First-principles data

1. HfTa3Si2 in Fmm2, (110) surface, 8.8 Å film: r²SCAN surface energy 2.51 J/m2
2. InAl8 in I4/mmm, (001) surface, film 8.0 angstroms in thickness: LDA (remark: doubtful: it includes the strain energy of another functional's geometry) surface energy 0.97 J/m2
3. Ti3MoNi2 in P4/mmm, (110) surface, film 4.4 angstroms in thickness: PBEsol surface energy 2.14 J/m2
4. CoOsF6 in R-3, (11-20) surface, film 13.0 angstroms in thickness: r²SCAN (remark: doubtful: the reference from which the result counts may be unsound) surface energy 0.77 J/m2
5. Nb4NiP in P4/mcc, (101) surface, film 5.8 angstroms in thickness: r²SCAN surface energy 2.39 J/m2
6. TiNb in P4/nmm, (110) surface, 9.2 Å film: PET-OMat-S (machine-learned potential) surface energy 1.66 J/m2
7. Co2Pt3Ni in P-3m1, (0001) surface, 19.3 Å film: r²SCAN surface energy 1.18 J/m2
8. Ti2ZnO in Cmcm, (001) surface, film 10.3 angstroms in thickness: HSE06 (remark: doubtful: it includes the strain energy of another functional's geometry) surface energy 1.35 J/m2